Within r2SCAN, the C_i–P_Ru defect pair in Ru (space group P6$_{3}$/mmc) (96-site cell, 1.71 Å separation, no common host neighbours, C with 3 Ru neighbours) (remark: not checked against measurements; the interaction reaches far, so further shells and periodic images may matter) is found to have a binding energy E$_{b}$ (positive values indicate an attractive interaction) of 0.279 eV.